Y2Sc5N7 in #166, (0001) biaxial strain, ε = +3% by LDA → density of states within about 0.4 eV of the Fermi level 0.047 states/eV per atom, mean in-plane stress, positive in tension 12.55 GPa
Ti2VWSi8 in #21, under biaxial strain of -3% in the (001) plane, other dimensions fixed by PBE → density of states within about 0.4 eV of the Fermi level 0.352 states/eV per atom, energy relative to the unstrained cell 36.88 meV/atom, mean in-plane stress, positive in tension -15.21 GPa
HfNb5CN5 in #156, under an applied pressure of 8 GPa by LDA → density of states within about 0.4 eV of the Fermi level 0.399 states/eV per atom
ordered TiS0.5Se1.5 in #156 by PBE+D3(BJ) → density of states within about 0.4 eV of the Fermi level 0.397 states/eV per atom
HfZrTaO6 in #156 by PBE (remark: doubtful) → density of states within about 0.4 eV of the Fermi level 0.469 states/eV per atom
AlTaSe4 in #187 by PBEsol (remark: doubtful) → density of states within about 0.4 eV of the Fermi level 0.676 states/eV per atom
tetragonal Sr3Ru2O7, uniaxially strained by -2.4% along [001] by PBEsol → density of states within about 0.4 eV of the Fermi level 0.427 states/eV per atom, spin polarisation near the Fermi level -16.98 %, largest spin moment on one atom 1.273 μB, energy relative to the unstrained cell 4.187 meV/atom, uniaxial stress, positive in tension -5.304 GPa
Fe13Mn3 in #123 by PBE → density of states within about 0.4 eV of the Fermi level 1.073 states/eV per atom, spin polarisation near the Fermi level 42.61 %, largest spin moment on one atom 2.272 μB
AlBP2 in #187, under an applied pressure of 3 GPa by LDA → density of states within about 0.4 eV of the Fermi level 0.288 states/eV per atom
LaRu3GeSi in P-6c2 by r2SCAN → density of states within about 0.4 eV of the Fermi level 0.747 states/eV per atom
CdCu2O3 in #156 by PBEsol → density of states within about 0.4 eV of the Fermi level 0.779 states/eV per atom, spin polarisation near the Fermi level -8.09 %, largest spin moment on one atom 0.180 μB
Sn2Si4C5Ge in #8, [010]–[100] shear strain: +6.75% by PBEsol → density of states within about 0.4 eV of the Fermi level 0.115 states/eV per atom, energy relative to the unstrained cell 16.13 meV/atom, shear stress 5.688 GPa
Fe7Co4Ni3 in #123 by RPBE → density of states within about 0.4 eV of the Fermi level 0.931 states/eV per atom, spin polarisation near the Fermi level -64.47 %, largest spin moment on one atom 2.791 μB
AlV2O4 in #227, initial structure: Fd-3m by r2SCAN+rVV10 → density of states within about 0.4 eV of the Fermi level 0.430 states/eV per atom, spin polarisation near the Fermi level 99.28 %, largest spin moment on one atom 2.243 μB
Ru5Ni3Ge4 in #25, in the unit cell of Co5Ni3Ge4 by PBEsol → density of states within about 0.4 eV of the Fermi level 0.799 states/eV per atom
ZrTi7Si8 in Amm2 by AM05 → density of states within about 0.4 eV of the Fermi level 0.589 states/eV per atom